First-principles data

- O3SrZr [C2/c], (110) face, 11.1 Å thick film: GGA-PBEsol surface energy γ 1.60 J/m^2
- Ca2S4Si [Fddd], (010) face, 11.9 Å thick film: HSE06 hybrid DFT surface energy γ 0.63 J/m^2
- Ga3NiSi2Y3 [P-62m], (10-10) face, 17.6 Å thick film: r2SCAN+rVV10 surface energy γ 1.28 J/m^2
- C2N2Nb3Ti [I4/mmm], (100) face, 4.4 Å thick film: optB88-vdW (remark: doubtful: it includes the strain energy of another functional's geometry) surface energy γ 1.75 J/m^2
- Hf4PSi [P4/mcc], (101) face, 6.0 Å thick film: GGA-PBEsol surface energy γ 2.28 J/m^2
- Sc6TaO12 [R-3], (10-11) surface, 11.8 Å film: r2SCAN+rVV10 (remark: doubtful: the cells may differ in a second way, such as a distortion that only some of them made, so their differences needn't come from the stated change) surface energy γ 1.56 J/m^2
- As5Ga2In3 [C2], (100) face, 4.7 Å thick film: GGA-PBEsol surface energy γ 0.88 J/m^2
- Mg6PdRh2 [P-3m1], (10-10) face, 7.8 Å thick film: MS-B86bl (remark: doubtful: it includes the strain energy of another functional's geometry) surface energy γ 1.36 J/m^2
- AlPt5 [P4/mmm], (110) face, 5.9 Å thick film: r2SCAN meta-GGA surface energy γ 1.91 J/m^2
- Y6NiBr10 [P-1], (010) surface, 8.1 Å film: PBEsol+U (remark: doubtful: it includes the strain energy of another functional's geometry) surface energy γ 0.10 J/m^2
- CuPd2Ta [P4/mmm], (110) face, 4.0 Å thick film: GGA-PBEsol surface energy γ 2.20 J/m^2
- AsTa [P63/mmc], (11-20) face, 10.0 Å thick film: HSE06 hybrid DFT (remark: doubtful: it includes the strain energy of another functional's geometry) surface energy γ 1.82 J/m^2
- Cd5S2SeTe2 [Cm], (010) face, 8.7 Å thick film: MS1 (remark: doubtful: it includes the strain energy of another functional's geometry) surface energy γ 0.26 J/m^2
- Pd2Si [Fm-3m], (111) face, 13.1 Å thick film: DFT-LDA (remark: doubtful: it includes the strain energy of another functional's geometry) surface energy γ 1.23 J/m^2
- RuSb2Y [P4/nmm], (101) face, 11.8 Å thick film: HSE12s (remark: doubtful: it includes the strain energy of another functional's geometry) surface energy γ 1.04 J/m^2
- CdCl4K2 [C2/m], (100) face, 17.2 Å thick film: MACE-MPA-0 (machine-learned potential) surface energy γ 0.20 J/m^2